low-density amorphous InGaZnO₄ (5.53 g/cm³), O atom (bonded to 3 In and 1 Zn at 1.98 to 2.40 Å), defect-free, melt-quenched sample 6; HSE06 on r2SCAN geometries (remark: such values missed their lab check; a learned potential made the glass); ¹⁷O NMR quadrupolar coupling parameter C_Q 4.14 MHz